Computed values

* CdI2-type magnesium bromide (P-3m1): PBE+rVV10L bulk modulus 17 GPa